clean C54-TiSi2(001), surface Ti atom (bonded to 7 Si, and to O of the adsorbate; 0.1 Å below the adsorbate-free surface's top heavy atom; one of 2 alike) beside reacted SO2 (split into 2 × O (on Si and Ti) and S (on Si and Ti)), areal coverage of 0.64 per square nanometer
functional: RPBE ΔSCF on r²SCAN+rVV10 geometries
remark: its lab check passed, but had no case like this; the thin slab distorts; the surface is metastable, as it has a lower form; other products may be lower
Ti 2p3/2 core-level shift with respect to the substrate line: 0.46 eV

TiO2(101) (anatase, clean surface), surface Ti atom (bonded to 5 O, and to O of the adsorbate; 0.9 Å below the adsorbate-free surface's top heavy atom; one of 2 alike) beside intact adsorbed Mo(CO)6, areal coverage of 0.86 per square nanometer
functional: PBEsol ΔSCF on r²SCAN+rVV10 geometries
remark: its lab check passed, but had no case like this; less sure, as electrons probably drifted into a level that the hole pulls down; less sure for a transition metal in a compound
Ti 2p3/2 core-level shift with respect to the substrate line: -0.11 eV

bare TiN(100), surface Ti atom (bonded to 5 N, and to Cl of the adsorbate; 0.1 Å below the adsorbate-free surface's top heavy atom; one of 2 alike) beside reacted SiMe2Cl2 (split into C2H6ClSi (on Ti) and Cl (on Ti)), coverage 0.86 per nm²
functional: r²SCAN ΔSCF on r²SCAN+rVV10 geometries
remark: its lab check passed, but had no case like this; other products may be lower
Ti 2p3/2 core-level shift with respect to the substrate line: 0.24 eV
initial-state contribution to the Ti 2p3/2 core-level shift relative to the substrate peak: 0.35 eV
final-state contribution to the Ti 2p3/2 core-level shift relative to the substrate peak: -0.11 eV